## Ca₃GeO (space group Pnma)
r²SCAN with spin–orbit coupling results
valence split off energy: 0.15 eV
valence spin splitting: 0.00 meV
valence spin splitting coefficient α: 0.00 eV Å
conduction spin splitting: 0.00 meV
conduction spin splitting coefficient α: 0.00 eV Å

## AgCuGa₂Se₄ (silver copper gallium selenide) (space group I-4)
r2SCAN results
elastic constant (C11): 84.9 GPa
elastic constant (C12): 52.7 GPa
elastic constant (C13): 53.7 GPa
elastic constant (C33): 82.0 GPa
elastic constant (C44): 31.9 GPa
elastic constant (C66): 34.4 GPa